Simulation summary

ScNi₄Al in No. 65 was studied in MACE-MPA-0 (machine-learned potential), where its mean atomic volume equals 13.3 Å3/atom. In₆PAs₃Sb₂ in No. 115 was studied in DFT (r2SCAN), where its mean atomic volume equals 30.2 Å3/atom.